| Formula | Symmetry | Case | Theory | Remark | Net spin moment of the cell [μB] | Largest spin moment on one atom [μB] |
|---|---|---|---|---|---|---|
| 6H-ZnS | - | lithium substituting for zinc (Li_Zn) (site 2 of 3), 1 out of 18 | PBE+D3(BJ) | doubtful | 0.191 | 0.040 |
| α-cristobalite SiO2 | P43212 | B substituting for Si, 12.5% B | BLYP | - | 1 | 0.189 |
| tetragonal ZnCr2O4 | I41/amd | neutral native oxygen interstitial (O_i), calculated in a cell of 28 atoms | revPBE | - | 0.000 | 2.640 |
| hexagonal CsMgCl3 | - | neutral cesium vacancy defect (Vac_Cs), calculated in a cell of 30 atoms | r²SCAN | doubtful: the moment doesn't fit the electron count, so bands are partly filled on this k-mesh | 0.813 | 0.046 |
| rhombohedral C | R-3m | gallium on a lattice site (Ga_C), +0.5% biaxial strain in the (111) plane, 1/32 doping | mBJ | doubtful | 0.356 | 0.056 |
| InGa3Sb3As | Amm2 | neutral Sb vacancy (next to 2 Ga and 2 In), 32-atom cell | PBE | doubtful: the moment doesn't fit the electron count, so bands are partly filled on this k-mesh | 0.704 | 0.042 |
| tetragonal SrC2 | I4/mmm | yttrium substituting for strontium (Y_Sr), 1 out of 8 | PBE | doubtful: the moment doesn't fit the electron count, so bands are partly filled on this k-mesh | 0.533 | 0.047 |
| monoclinic AlB4P5 | Cm | neutral phosphorus vacancy defect (Vac_P) (site 4 of 5), calculated in a cell of 30 atoms | PW91 | - | 1 | 0.144 |
| trigonal ordered In0.5Al0.5N | P3m1 | carbon substituting for nitrogen (C_N) (site 4 of 6), 1 out of 18 | PBE | doubtful: the moment doesn't fit the electron count, so bands are partly filled on this k-mesh | 0.750 | 0.183 |
| orthorhombic MgGeN2 | - | neutral magnesium vacancy defect (Vac_Mg), calculated in a cell of 32 atoms | LDA | - | 2 | 0.268 |
| rutile CoF2 | - | copper substituting for cobalt (Cu_Co), -1.6% biaxial strain in the (001) plane, 1/8 doping | PBEsol | - | 22 | 2.596 |
| InB2N3 | - | neutral N vacancy in a sheet, 24-atom cell | PBE | - | 1 | 0.293 |
| tetragonal CuGaI4 | I-4 | neutral gallium vacancy defect (Vac_Ga), calculated in a cell of 30 atoms | PBEsol | - | 0.998 | 0.136 |
| triclinic In2Ga3AlP6 | P1 | neutral gallium vacancy defect (Vac_Ga) (site 3 of 3), calculated in a cell of 24 atoms | PBE | doubtful | 0.210 | 0.049 |
| rhombohedral ordered GaP0.5As0.5 | R3m | neutral gallium antisite on the phosphorus site (Ga_P) (site 2 of 2), calculated in a cell of 32 atoms | rSCAN | - | 0.084 | 0.010 |
| monoclinic Y2TaNbO8 | C2 | neutral hydrogen interstitial defect (H_i), calculated in a cell of 24 atoms | PBEsol | - | 1 | 0.589 |